Compound & Symmetry & System & Theory & Softest optical mode frequency at q = 0 (negative if unstable) [cm^-1] \\
\hline
Bi2FeBa3O9 & P-3m1 & at 1.5 GPa & PET-OMat-S (machine-learned potential) & 56.17 \\